Simulation summary

We ran r²SCAN+rVV10 on rhombohedral Sr2NCl (strontium nitride chloride) (R-3m) and found that its D_calc is 4.11 g/cm³, its energy above the convex hull of competing phases is -100 meV atom⁻¹ and its cohesive energy Ec is 4.25 eV per atom.

We ran r²SCAN+rVV10 on rhombohedral K2Na2BaP2 (R-3m) and found that its D_calc is 2.70 g/cm³, its energy above the convex hull of competing phases is 34 meV atom⁻¹ and its cohesive energy Ec is 2.55 eV per atom.

When orthorhombic Li3H2F (Cmc21) is calculated with r2SCAN, the D_calc is 1.18 g/cm³, the energy above the convex hull of competing phases is 39 meV atom⁻¹ and the cohesive energy Ec is 3.04 eV per atom.

We ran r²SCAN+rVV10 on tetragonal ordered CuI0.5Cl0.5 (I-42d) and found that its D_calc is 5.32 g/cm³, its energy above the convex hull of competing phases is 57 meV atom⁻¹ and its cohesive energy Ec is 3.11 eV per atom.

When tetragonal Li4(CN2)S (P4/mmm) is calculated with r²SCAN+rVV10, the D_calc is 1.58 g/cm³, the energy above the convex hull of competing phases is 26 meV atom⁻¹ and the cohesive energy Ec is 4.38 eV per atom.

When orthorhombic Cd2Ga5As5I4 (Imm2) is calculated with r²SCAN+rVV10, the D_calc is 5.23 g/cm³, the energy above the convex hull of competing phases is 110 meV atom⁻¹ and the cohesive energy Ec is 2.87 eV per atom.

When tetragonal La3Bi3Te2 (I4/mmm) is calculated with r2SCAN, the D_calc is 7.79 g/cm³, the energy above the convex hull of competing phases is 52 meV atom⁻¹, the cohesive energy Ec is 4.24 eV per atom and the electronic DOS g(EF) is 0.23 per eV per atom.

We ran r2SCAN on orthorhombic ZrSiH (Cmcm) and found that its D_calc is 5.38 g/cm³, its energy above the convex hull of competing phases is 111 meV atom⁻¹, its cohesive energy Ec is 4.77 eV per atom and its electronic DOS g(EF) is 0.37 per eV per atom.

When cubic La3Lu (Pm-3m) is calculated with r2SCAN, the D_calc is 7.00 g/cm³, the cohesive energy Ec is 4.00 eV per atom and the electronic DOS g(EF) is 1.14 per eV per atom.

When Zn3PoBr4 (Cm) is calculated with r²SCAN+rVV10, the D_calc is 5.08 g/cm³, the energy above the convex hull of competing phases is 58 meV atom⁻¹ and the cohesive energy Ec is 2.45 eV per atom.

We ran r2SCAN on SmThN2Br (P3m1) and found that its D_calc is 7.73 g/cm³ and its energy above the convex hull of competing phases is 9 meV atom⁻¹.

We ran r2SCAN on hexagonal Mg2PtSi (P63/mmc) and found that its D_calc is 6.69 g/cm³ and its electronic DOS g(EF) is 0.22 per eV per atom.

When hexagonal KNi3Bi5 (P6mm) is calculated with r2SCAN, the D_calc is 8.64 g/cm³, the energy above the convex hull of competing phases is 29 meV atom⁻¹, the cohesive energy Ec is 3.00 eV per atom and the electronic DOS g(EF) is 0.27 per eV per atom.

We ran r²SCAN+rVV10 on orthorhombic BaAc2Te3S3 (Pmmn) and found that its D_calc is 6.63 g/cm³, its energy above the convex hull of competing phases is -20 meV atom⁻¹, its cohesive energy Ec is 4.90 eV per atom and its electronic DOS g(EF) is 0.16 per eV per atom.

When monoclinic HgWO4 (mercuric tungstate) (P2/c) is calculated with r2SCAN, the D_calc is 9.47 g/cm³, the energy above the convex hull of competing phases is 24 meV atom⁻¹ and the cohesive energy Ec is 4.98 eV per atom. Experimentally, HgWO4 (monoclinic, C2/c) has a density of 9.212 g/cm³.

When rhombohedral ordered K0.5Li0.5Br (R-3m) is calculated with r²SCAN+rVV10, the D_calc is 3.17 g/cm³, the energy above the convex hull of competing phases is 46 meV atom⁻¹ and the cohesive energy Ec is 3.19 eV per atom.

When orthorhombic LuGaH (Cmcm) is calculated with r²SCAN+rVV10, the D_calc is 9.49 g/cm³, the energy above the convex hull of competing phases is 31 meV atom⁻¹, the cohesive energy Ec is 4.01 eV per atom and the electronic DOS g(EF) is 0.31 per eV per atom.

When rhombohedral ScBi3 (R-3m) is calculated with r²SCAN+rVV10, the D_calc is 9.14 g/cm³, the energy above the convex hull of competing phases is 176 meV atom⁻¹, the cohesive energy Ec is 3.22 eV per atom and the electronic DOS g(EF) is 0.02 per eV per atom.

We ran r²SCAN+rVV10 on La3Se4 (I-43d) and found that its D_calc is 6.55 g/cm³, its energy above the convex hull of competing phases is 6 meV atom⁻¹, its cohesive energy Ec is 5.68 eV per atom and its electronic DOS g(EF) is 0.94 per eV per atom.

When YAg2Tl (Fm-3m) is calculated with r2SCAN, the D_calc is 9.84 g/cm³, the cohesive energy Ec is 3.25 eV per atom and the electronic DOS g(EF) is 0.31 per eV per atom.

When cubic Ca3Zn3W2O12 (Ia-3d) is calculated with r2SCAN, the D_calc is 5.92 g/cm³, the energy above the convex hull of competing phases is 11 meV atom⁻¹ and the cohesive energy Ec is 5.57 eV per atom.

We ran r²SCAN+rVV10 on orthorhombic Cs4RbAu2Cl3 (Amm2) and found that its D_calc is 5.41 g/cm³, its energy above the convex hull of competing phases is 11 meV atom⁻¹ and its cohesive energy Ec is 3.06 eV per atom.

When monoclinic NiBi6Cl (C2/m) is calculated with r²SCAN+rVV10, the D_calc is 9.02 g/cm³, the energy above the convex hull of competing phases is 61 meV atom⁻¹, the cohesive energy Ec is 2.84 eV per atom and the electronic DOS g(EF) is 0.27 per eV per atom.

We ran r2SCAN on NaSr2IO6 (P21/c) and found that its D_calc is 5.14 g/cm³, its energy above the convex hull of competing phases is -56 meV atom⁻¹ and its cohesive energy Ec is 4.28 eV per atom.

When trigonal Na2Ga3N3 (P3m1) is calculated with r2SCAN, the D_calc is 4.03 g/cm³, the cohesive energy Ec is 3.53 eV per atom and the electronic DOS g(EF) is 0.213 per eV per atom.

We ran r²SCAN+rVV10 on InHfCl4F (C2/m) and found that its D_calc is 4.33 g/cm³, its energy above the convex hull of competing phases is 25 meV atom⁻¹ and its cohesive energy Ec is 4.41 eV per atom.

When orthorhombic Be2AlB4 (Immm) is calculated with r2SCAN, the D_calc is 2.68 g/cm³, the energy above the convex hull of competing phases is 137 meV atom⁻¹, the cohesive energy Ec is 5.09 eV per atom and the electronic DOS g(EF) is 0.12 per eV per atom.

We ran r²SCAN+rVV10 on chalcopyrite copper aluminium ditelluride and found that its D_calc is 5.31 g/cm³, its energy above the convex hull of competing phases is -32 meV atom⁻¹ and its cohesive energy Ec is 3.62 eV per atom. Measurements on it find a density of 5.5 g/cm³ (chalcopyrite).

We ran r2SCAN on tetragonal LaMoSbO6 (P-421m) and found that its D_calc is 5.29 g/cm³, its energy above the convex hull of competing phases is 56 meV atom⁻¹ and its cohesive energy Ec is 5.67 eV per atom.

We ran r2SCAN on tetragonal K2BeTiO4 (I-4) and found that its D_calc is 2.94 g/cm³ and its cohesive energy Ec is 5.38 eV per atom.

We ran r²SCAN+rVV10 on GaB2F7 (C2) and found that its D_calc is 2.70 g/cm³, its energy above the convex hull of competing phases is 27 meV atom⁻¹ and its cohesive energy Ec is 4.96 eV per atom.

When trigonal Pt2TiS6 (P-31m) is calculated with r²SCAN+rVV10, the D_calc is 5.98 g/cm³, the energy above the convex hull of competing phases is 38 meV atom⁻¹ and the cohesive energy Ec is 4.72 eV per atom.